Calculated properties

* aluminum nitride AlN, Sc_{Al}-Y_{Al} pair, lowest-energy structure taken separately for each charge: HSEsol (remark: not checked against measurements) lowest eigenvalue of the elastic dipole tensor in charge state 0 (positive for lattice expansion) 17.4 eV, P2 (q = 0), elastic dipole tensor eigenvalue with P1 ≤ P2 ≤ P3 (positive for expansion) 29.5 eV, maximum eigenvalue of the elastic dipole tensor Pij for q = 0 (positive = expansive) 30.2 eV
* amorphous Al₂O₃ with 7.2 OH groups/nm², Ru atom (in a molecule with no bond to the surface; bonded to 10 C) of intact adsorbed (benzene)(1,3-cyclohexadiene)ruthenium, adsorbed at an areal density of 0.90/nm²: PBEsol ΔSCF on r2SCAN+rVV10 geometries (remark: its lab check passed, but had no case like this; one small patch, and a learned potential made the glass; the surface is metastable, as it has a lower form; its calibration, in a metal, may not carry over; less sure for a transition metal in a compound) Ru 3d5/2 binding energy (referenced to the vacuum level of the adsorbate-free surface, calibrated to one measured line) 284.75 eV
* 2H-MoTe₂ (space group P63/mmc) with Ti replacing 4.17% of the Mo atoms (5.4×10²⁰ cm⁻³), 3D bulk layered phase, charge-neutral ordered dopants, undoped r2SCAN+rVV10 cell, mm2 dopant site, no spin-orbit: TASK on r2SCAN+rVV10 geometries (remark: not checked against measurements; another form is close in energy, and other methods may prefer it) theoretical mean height above the valence band edge of the minority-spin impurity band in the forbidden gap 0.24 eV, theoretical E_bottom(in-gap impurity band, minority spin) − E_VBM 0.21 eV, theoretical energy above Ev of the top of the minority-spin impurity band in the band gap 0.30 eV, electron filling of the in-gap impurity band (minority spin) 0.0 %, proportion of the impurity-induced minority-spin gap states residing on titanium 12 %, proportion of the impurity-induced minority-spin gap states on the titanium atom's nearest neighbours 7 %
* molybdenum silicide Mo₃Si [Pm-3n], migration of the Cl interstitial: r2SCAN + harmonic transition-state theory (remark: not checked against measurements; one hop wasn't confirmed by a DFT saddle, so a barrier may be higher; most of the impurity would be trapped at vacancies, so a measured diffusivity would be lower) log₁₀ D (D in m²/s) at 100 °C -10.7, log₁₀ D (D in m²/s) at 400 °C -9.0, log₁₀ D (D in m²/s) at 800 °C -8.3, diffusion activation energy Q (from the slope of the Arrhenius plot at 400 °C) 0.26 eV, log10 of the diffusion pre-exponential factor D0 (m²/s) at 400 °C -7.1
* TS for Zr-O bond breaking by H2O in the Zr(OH)₃-OZr(OH)₃ cluster model of ZrO₂, in water, 1 further explicit water, in pure water, hydrolysis; at this point: Zr-O breaks: B3LYP-D4/C-PCM internuclear distance of the scissile Zr–O bond to the leaving group 3.177 Å, imaginary frequency magnitude 103 1/cm
* melt-quenched amorphous InGaZnO₄ (quench rate 3 K/ps), Zn atom (neighbours O at 1.93, 2.02, 2.04 and 2.25 Å; H at 1.82 Å; nearest metal In at 2.80 Å; 1.82 Å from the defect) at an O vacancy with one H 2.2 Å away (charge -1; as H on metal; the missing O was bonded to 1 In, 1 Ga and 2 Zn; the metals nearest to the vacant site are Ga at 1.7 Å, Zn at 1.8 Å, Zn at 2.3 Å, In at 2.4 Å and Zn at 2.9 Å): r2SCAN (remark: such values missed their lab check; a learned potential made the glass; metals trap two of the electrons, and in HSE06 such forms are almost never as stable as charge +1) zinc-67 quadrupolar coupling C_Q -18.8 MHz, ηQ 0.18
* reaction Ir(C2H4)2(Cp)* → Ir(C2H4)2* + (Cp)* on Ir(100): rev-vdW-DF2 (remark: this method missed its lab check; DFT didn't follow the whole path) Ea from the adsorbed reactant 0.20 eV, apparent activation energy relative to the gas-phase reactant -1.40 eV
* hafnium zirconium oxide HfZrO₄ [Pc], Al_{Hf}-Ta_{Hf} pair, polar orthorhombic phase, Hf and Zr in alternate (001) planes, charge -1, spin 1/2, about C1 symmetry, nucleus: Zr with 7 O at 2.08 to 2.29 Å, 3.39 Å from the atom with the most spin: r2SCAN on HSE06 geometries (remark: hardly checked against measurements for such a metal; the isotropic part is numerically unsure by about 3 MHz; the isotropic part lacks core polarization; in a test radical the isotropic part was over 25% off the all-electron value) ⁹¹Zr isotropic hyperfine coupling constant -3.76 MHz
* (CH₃)₃CNH₂ on CH₂CHCHCH₂-precovered Ru(0001) (2.0 CH₂CHCHCH₂/nm²), slab cell with a surface area of 1.02 nm²: rev-vdW-DF2 Bader charge on the adsorbate (net) 0.05 e, work-function difference between the surface with and without the adsorbate -0.64 eV, highest harmonic vibrational frequency of the adsorbate 3328 1/cm
* neutral In–As bond hydrolysis in In(OH)₂(H₂O)–AsH₂ (InAs cluster model) in water, 1 extra explicit H2O, pure water with no added etchant, hydrolytic mechanism: ωB97M-V/SMD//B3LYP-D4 (remark: this method missed its lab check; includes the metal's uptake of water; the metal may hold too few waters) E_elec(RC) rel. to isolated reactants -54.0 kJ/mol, electronic energy of the first transition state relative to the separated reactants (3 H transfers) 71.2 kJ/mol, electronic energy of the intermediate relative to the separated reactants (with the bond whole and no new group other than water on the metal) 9.5 kJ/mol, electronic energy change from the isolated reactants to transition state 2 (In-As bond dissociation) 26.2 kJ/mol
* the first transition state in the aqueous oxidation of the Si-Si bond of Si(SiH3)3-SiH3 (a cluster model of silicon) by peracetic acid with HF, 3 further explicit waters, etchant at 1 mol/L, its parts already together, multistep oxidation; at this point: Si-O forms and H transfer: ωB97M-V/SMD//B3LYP-D4 bond order (Wiberg) of the Si–Si linkage to the departing fragment 0.76, IAO charge on the central Si atom -0.27 e, leaving Si atom charge (IAO) 0.67 e
* PtAl2 [Fm-3m], antisite disorder, long-range order parameter 0.00, where 1 is ordered and 0 random, atoms at rest, averaged over directions: PBEsol + Kubo-Greenwood (remark: not checked against measurements; the lattice partly rebuilt itself on relaxing; a cell changed shape, which a film might not allow) ρ_res 145 uOhm cm